{"formula": "LiCd4Ge5O14(OH)", "sg": "P-1, No. 2", "xc": "r²SCAN", "C11 [GPa]": 144, "C12 [GPa]": 60.8, "C13 [GPa]": 55.7, "C22 [GPa]": 146, "C23 [GPa]": 71.2, "C33 [GPa]": 155}
{"formula": "SrPd4CuSb2", "sg": "R-3m", "xc": "r²SCAN", "reflectivity for light of wavelength 450 nm [%]": 46, "reflectivity for light of wavelength 550 nm [%]": 57, "reflectivity for light of wavelength 633 nm [%]": 53, "reflectivity for light of wavelength 650 nm [%]": 54}
{"formula": "tungsten pentafluoride", "sg": "C2/c, No. 15", "xc": "r2SCAN+U+rVV10", "net magnetization [T]": 0.15}
{"formula": "SrLaCu2AmO6", "sg": "I4mm, No. 107", "xc": "r²SCAN", "unsigned on-site spin magnetic moment (Cu, w/ SOC) [μ_B]": 0.44, "unsigned on-site spin magnetic moment (Am, w/ SOC) [μ_B]": 5.18}